An O atom (bonded to 3 Ga; 3.00 Å from the defect) at an O vacancy holding two H (charge 0; as two H on metals; the missing O was bonded to 1 In and 2 Ga; nearest metals Ga at 2.0 Å, Ga at 2.0 Å, In at 2.4 Å, Zn at 2.9 Å and Zn at 3.0 Å) in InGaZnO$_4$ in the amorphous state was studied in DFT (r2SCAN) (remark: not checked against measurements; a learned potential made the glass; with the core hole its sign may differ), where its initial-state O 1s core-level binding energy shift relative to the O average in the defect-free film equals 0.16 eV and its defect-induced initial-state shift in the O 1s binding energy of the same atom equals 0.08 eV.